| crystal | space group | system | functional | remark | result |
|---|---|---|---|---|---|
| tungsten disulphide | - | primary knock-on sulfur atom, 2H, struck atom bonded to 3 W, 168-atom supercell, T = 0 K, r2SCAN+rVV10 lattice, kick direction near 3° off [11-20], 47° from pointing at a bonded neighbour, straight-line path 0.2 Å from the S atom 3.2 Å in front, one run after a 24.8 eV kick | r2SCAN molecular dynamics | - | number of vacant S sites left 1; number of vacant W sites left 0.00; number of atoms left out of place (interstitial, shifted or on another element's site) 1; number of atoms that took a like atom's site 1; final distance of the struck atom from its site 3.1 Å |
| pristine cobalt (0001) surface | - | recoil ejection of Co from the surface, outermost Co atom (9 Co–Co bonds to the surface) given a recoil energy of 6.708 eV along the outward normal, 0.63 nm² cell, 0 K, single trajectory | r2SCAN molecular dynamics | - | gain in potential energy (at 12.77 fs) 0.54 eV; gain in potential energy (at 23 fs) 1.18 eV; gain in potential energy (at 36.3 fs) 2.15 eV; gain in potential energy (at 48.68 fs) 3.03 eV; gain in potential energy (at 65.88 fs) 4.07 eV; gain in potential energy (at 86.93 fs) 5.02 eV |
| rhombohedral LaAlO3 | R-3c | Ca on La's site next to interstitial H, charge 0, atom: Al with 6 O at 1.82 to 2.05 Å, 2.0 Å from the defect | PBEsol ΔSCF on r2SCAN geometries | such values missed their lab check, which had only other elements | core-level Al 2p binding-energy shift (relative to the perfect crystal) 0.20 eV |
| single-layer NbOI₂ sheet with the NbOI₂-type lattice | - | at +4% strain along the halogen-bridged axis with the other axis held, in a form with the cell's two metals shifted opposite ways, on the polar form's lattice | r2SCAN+rVV10 | not checked against measurements | energy relative to the polar form 3.08 meV per 8-atom cell |
| transfer of one hydrogen atom from Si₂H₆* to the surface, leaving SiH₃SiH₂*, on Cl-modified CoSi(100) (Co/Si-terminated, 8.5 preadsorbed Cl/nm²) | - | A = 1.17 nm² | RPBE//rev-vdW-DF2 | the layer rearranges into a higher form than its reference, and a lower one may exist | energy of the transition state relative to the gas-phase reactant 2.38 eV |
| Ru | P63/mmc | ordered alloy with Zr on 1 of 16 Ru sites, neutral Ru15Zr cell of symmetry P-6m2, in tension along [0001], other stresses relaxed | DFT-r2SCAN | run without spin, though a magnetic state lies lower at the highest stress | volume change (at 11.2% tensile strain) 6.5 %; volume change (at 12.5% tensile strain) 7.2 %; volume change (at 15% tensile strain) 8.6 % |
| gas-phase reaction MoCp2 + Si(NH2)(OSiH3)3 → MoH(NHSi(OSiH3)3)Cp2 | - | second reactant: a molecular model of an amino group on oxide; surface modeled: silicon oxynitride | transition-state theory with Eckart tunneling on ωB97M-V//ωB97X-D3(BJ) | not checked against measurements; needs a change of spin, so may be far slower; another path, which needs no crossing of spins, may set the rate | log10 of the rate constant in cm³ molecule⁻¹ s⁻¹ (100 °C, singlet path, high-pressure limit) -24.0; log10 of the rate constant in cm³ molecule⁻¹ s⁻¹ (200 °C, singlet path, high-pressure limit) -22.8; log10 of the rate constant in cm³ molecule⁻¹ s⁻¹ (300 °C, singlet path, high-pressure limit) -21.9; log10 of the rate constant in cm³ molecule⁻¹ s⁻¹ (400 °C, singlet path, high-pressure limit) -21.2 |
| amorphous 1:3:6 indium-gallium-zinc oxide | - | O atom (neighbours Zn at 1.92 Å (which has 4 O), Ga at 1.94 Å (5 O), Zn at 1.96 Å (4 O), Zn at 2.09 Å (4 O)), quenched, defect-free, sample ID 7, 1 eV broadening applied, energy calibrant: measured ZnO peak | r2SCAN with half a core hole | not checked against measurements; a learned potential made the glass | peak cross-section of the O K-edge absorption (1st of 4 peaks) 0.96 Mb; peak cross-section of the O K-edge absorption (2nd of 4 peaks) 0.80 Mb; peak cross-section of the O K-edge absorption (3rd of 4 peaks) 0.95 Mb; peak cross-section of the O K-edge absorption (4th of 4 peaks) 0.67 Mb |
| ZrN | Fm-3m | under a constant hydrostatic pressure of 4 GPa, in shear on (110) along [1-10], other stresses relaxed, stress and strain counted from the hydrostatic state | DFT-r2SCAN | past the first instability in r2SCAN | stiffness of the softest long-wavelength acoustic wave (at 14% shear strain) 58.7 GPa; stiffness of the softest long-wavelength acoustic wave (at 17.5% shear strain) 17.8 GPa |
| rearranged bare monoclinic ZrO₂(001) after replacement of 2.8 O/nm² with 2 Cl each | - | removal of one surface atom as ZrCl4(g), cell area 1.07 nm² | r2SCAN+rVV10 | not checked against measurements; a rebuilt layer, which a real surface needn't reach; an upper bound | removal energy (at the easiest site found, with any ligands taken from the surface) 4.53 eV |
| step HfCl₄* + SiCl₃* → HfCl₃* + SiCl₄* on the Si-terminated (210) facet of HfSi (axes b < c < a) | - | - | harmonic transition-state theory on RPBE//rev-vdW-DF2 | further bonds break past the saddle | log10 of the forward rate constant in s⁻¹ (200 °C, per site at unit coverages) -10.6; log10 of the forward rate constant in s⁻¹ (300 °C, per site at unit coverages) -6.6; log10 of the forward rate constant in s⁻¹ (400 °C, per site at unit coverages) -3.8; log10 of the backward rate constant in s⁻¹ (300 °C, per site at unit coverages) 6.9 |
| ordered Ga₀.₈₇₅Al₀.₁₂₅As | F-43m | Si replacing Al, ordered compound, μi set to the pure elements | rev-vdW-DF2 with HSE06 band edges | not checked against measurements | formation energy with Fermi level in mid gap 1.18 eV; most stable charge with Fermi level in mid gap 1 e |
| Ge–O bond cleavage in GeH(SiH₃)₂-OH (a cluster model of SiGe) by H₃PO₄ in aqueous solution | - | extra explicit waters: 3, etchant: 1 M, mechanism: associative | B3LYP-D4/C-PCM | this method missed its lab check | Gibbs energy rise at 25 °C (between the two points that set ωB97M-V's barrier) 42.2 kJ/mol |
| silicon carbodiimide nitride | Aea2 | interstitial Ti atom | r2SCAN with HSE06 band edges | a lower state may be missing | zero phonon line (electron capture at charge +1) 3.09 eV; relaxation energy (electron capture at charge +1) 1.72 eV; mean phonon energy (electron capture at charge +1) 52 meV; lower bound on the Huang Rhys factor (electron capture at charge +1) 33.2; classical barrier to nonradiative capture (electron capture at charge +1) 0.27 eV; emission width at 300 K (electron capture at charge +1) 0.81 eV |
| α-quartz SiO₂(0001) with a geminal silanol surface concentration of 9.7 × 10¹⁴ cm⁻² | - | Si atom (in Cl5Si2; bonded to 3 Cl and Si) of the adsorbed product of the step O-H* + Si2Cl6 → O-Si(SiCl3)Cl2* + HCl (SiCl3 = trichlorosilyl), coverage = 0.70/nm2 | r2SCAN on r2SCAN+rVV10 geometries | the product may have lower forms | Bader charge of Si (ground state) 2.10 e; Bader charge of Si (with the core hole, counting its charge) 1.37 e; adsorbate's gain of Bader electrons with the core hole (which overstates the charge transfer) 0.08 |
| cubic indium(III) phosphide | F-43m | interstitial Pt atom, uncharged defects, concentration 1×10^20 cm^-3 | HSE06 (partly with r2SCAN force constants) + T-matrix and Boltzmann transport | the same calculation in r2SCAN missed its lab check; from a small supercell, whose images affect the defect strongly; rough, as an atom is too loosely held to be harmonic | mean phonon-defect scattering rate from the force-constant change alone (0.5 THz) 0.37 ns⁻¹; mean phonon-defect scattering rate from the force-constant change alone (1 THz) 69 ns⁻¹; mean phonon-defect scattering rate from the force-constant change alone (1.5 THz) 96 ns⁻¹; mean phonon-defect scattering rate from the force-constant change alone (2 THz) 75 ns⁻¹; mean phonon-defect scattering rate from the force-constant change alone (3 THz) 62 ns⁻¹ |
| gas-phase dissociation LaH(OiPr)2 → LaH(OiPr) + OiPr | - | - | PBE0-D3(BJ)//ωB97X-D3(BJ) | not checked against measurements | bond dissociation energy at 0 K 4.65 eV |
| clean silicon (111)-2×2 with adatoms | - | band of the Si-H stretch of SiH bonded to three Si (one mode per cell) at the reacting site after the step AsH3(g) → AsH2* + H* (at an adatom and the nearest rest atom (bare Si and bare Si)), simulation cell of 1.5 nm² | r2SCAN+rVV10 | the product may have lower forms | harmonic wavenumber 2151 cm-1; anharmonic wavenumber (Morse estimate) 2071 cm-1; harmonic wavenumber with D in place of H 1547 cm-1 |
| exchange reaction InHCl₂(g) + SiH₄(g) → InH₂Cl(g) + SiH₃Cl(g) | - | - | CCSD(T)//ωB97X-D3(BJ) | not checked against measurements | reaction enthalpy at 298 K 24.8 kJ/mol |
| Cu6 cluster adsorbed on the clean (001) surface of monoclinic WO₃ | - | lowest-energy structure found, unreacted with the surface | HSE06+D3(BJ)//r2SCAN+rVV10 | the same calculation in r2SCAN+rVV10 missed its lab check; the program warned about an electronic state | binding energy per atom against isolated adatoms (positive if bound) -0.12 eV; binding energy per atom against free atoms (positive if bound) 2.55 eV; energy to split into adsorbed clusters of 4 and 2 atoms 0.63 eV |
| amorphous indium-zinc oxide (5:1 In:Zn) | - | O atom (bonded to 3 In; 3.42 Å from the defect) at an O vacancy holding two H (charge 0; as two H on metals; the missing O was bonded to 3 In; nearest metals In at 1.8 Å, In at 2.2 Å, In at 2.3 Å, In at 3.1 Å and In at 3.3 Å) | HSE06 on r2SCAN geometries | such values missed their lab check; a learned potential made the glass; includes a lasting rearrangement of the glass | quadrupole coupling C_Q of ¹⁷O 5.33 MHz |
| a free-standing (100) film of 6 cation layers cut from polar orthorhombic (Pca21) Hf0.5Zr0.5O2 | - | polar axis c, Hf and Zr in alternate planes, with 3 H2O taken up on each face per 26 Å² cell | r2SCAN+rVV10 | not checked against measurements; the bare film is only metastable; some molecules are loosely bound and turn easily; sensitive to the arrangement of H | change in ionisation energy from the bare film (from the bulk band edge, mean of both faces) -1.98 eV |
| gas-phase oxidative addition of PH₃ to PtCl₂(CO)₂ to form PtH(PH₂)Cl₂(CO)₂ | - | - | transition-state theory with Eckart tunneling on ωB97M-V//ωB97X-D3(BJ) | this method missed its lab check on rates; may be far slower at low pressure | log10 of the reaction probability per collision (100 °C, high-pressure limit) -23.3; log10 of the reaction probability per collision (200 °C, high-pressure limit) -19.3; log10 of the reaction probability per collision (300 °C, high-pressure limit) -16.6; log10 of the reaction probability per collision (400 °C, high-pressure limit) -14.7 |
| rock salt Al0.75Sc0.25N with Ca on 4.17% of the cation sites and Si on 4.17% of the cation sites | - | stress-free, one quasi-random Al32Sc12Si2Ca2N48 cell | r2SCAN+rVV10 | - | effective coordination number of Al 5.8; mean bond length of Al 2.059 Å; effective coordination number of Sc 5.9; mean bond length of Sc 2.163 Å; effective coordination number of Ca 5.9; mean bond length of Ca 2.255 Å |
| gaseous Cu(O2CH)2 | - | name: bis(formato)copper | CCSD(T)//ωB97X-D3(BJ) | not checked against measurements | vertical electron affinity 1.68 eV; adiabatic electron affinity (the anion is rearranged) 2.91 eV; anion vertical detachment energy (the anion is rearranged) 4.49 eV |
| BH₃* → BH₂* + H* on Mo(321) already carrying 10.8 × 10¹⁴ F adatoms/cm² | - | A = 1.11 nm² | r2SCAN+rVV10//rev-vdW-DF2 | the same calculation in rev-vdW-DF2 missed its lab check on clean surfaces' barriers; any barrier to entering the layer is left out | energy of the transition state relative to the gas-phase reactant -1.61 eV |
| AlN(10-10) surface with every topmost Al capped by one OH and every topmost N by one H | - | Cl atom (bonded to Si; one of 4 alike) of intact adsorbed SiCl4, coverage = 1.08/nm2 | PBEsol ΔSCF on r2SCAN+rVV10 geometries | not checked against measurements; the surface is metastable, as it has a lower form; at best metastable, as a reacted form is lower | core-level Cl 2p3/2 binding-energy shift (relative to Cl bonded to Si in gaseous SiCl4) -3.52 eV |
| NbN | P-6m2 | Na on Nb's site | DFT-r2SCAN | not checked against measurements; a structure wasn't relaxed in its final electronic state | solution energy (against bulk Na and bulk Nb) 3.62 eV |
| O vacancy near the interface of an amorphous SiO₂ layer on a MoS₂ monolayer | - | 4.5 Å into the amorphous SiO2 from interface 1, total charge 0, reaction: Si-Si + H2 → Si-H + H-Si | r2SCAN+rVV10 | one path at one site in one model; may include a change elsewhere in the stack; not checked against measurements | energy of the initial state relative to the neutral site alone and H2 in the gas -0.11 eV; energy of the transition state relative to the neutral site alone and H2 in the gas 2.49 eV; energy of the final state relative to the neutral site alone and H2 in the gas -0.27 eV |
| Pt | Fm-3m | open step along [11-2] on the (111) surface, unreconstructed, one layer high, from the vicinal (465) surface with terraces 13.8 Å wide | r2SCAN+rVV10 on rescaled PBEsol geometries | this method missed its lab check; run without spin, though a magnetic state lies lower | step formation energy per period 651 meV; step formation energy per length 135.0 meV/Å |
| Al₂SiO₅ glass | - | reaction Al-O + NH3 → Al-NH2 + H-O of one molecule with one Al-O bond, attack on the Al of one AlO4 unit, at a 1.72 Å bond selected for a low-lying TS and product, leaving O shared by 2 Al at an angle of 169° | transition-state theory on r2SCAN+rVV10 | not checked against measurements; a learned potential made the glass; other bonds change too; the search is unsure in glasses with a metal; the attacked bond doesn't fully break; no tunnelling or back reaction | log10 of the rate per bond in s⁻¹ (in equilibrium with the gas at 1 bar, 400 °C) 2.7; log10 of the rate per bond in s⁻¹ (in equilibrium with the gas at 1 bar, 900 °C) 6.0 |
| fourth intermediate in the aqueous cleavage of the Si-Ge bond of SiF3-Ge(GeH3)3 (a cluster model of SiGe) by F⁻ | - | 3 further explicit waters, etchant at 1 mol/L, associative path; at this point: with the bond broken and a new group on the center | B3LYP-D4/C-PCM | - | Si-Ge distance (bond to the leaving group) 5.023 Å; Si-O distance (new bond) 1.675 Å; angle between the new bond and the bond to the leaving group 50 degrees |